zinc gallium sulfide (ZnGa₂S₄) (#111), silver-for-zinc substitution, sublattice concentration 1/4 by r2SCAN+D3(BJ) => total magnetization of the cell 1 μ_B, highest spin magnetic moment among all atomic sites 0.144 μ_B
Zn₅Pd₂, (100)-oriented slab, thickness ≈ 13 Å, Li substituted for the outermost Zn by HSE06 hybrid DFT => density of states within about 0.2 eV of the Fermi energy 0.243 states/eV per atom